crystal & symmetry & system & method & remark & isotropic hf interaction constant a of ⁶⁹Ga [MHz] & axial hyperfine coupling constant b of ⁶⁹Ga (with A∥ = a + 2b) [MHz] \\
\hline
wurtzite GaN & #186 & defect pair of a missing gallium atom and fluorine substituting for nitrogen, charge +1, spin 1, about Cs symmetry, nucleus: Ga with 4 N at 1.93 to 1.94 Å, 1.93 Å from the atom with the most spin, mean of 2 alike & DD-PBE0 on HSE06 geometries & the ground state is unsure; the isotropic part lacks core polarization & -46.4 & 2.04 \\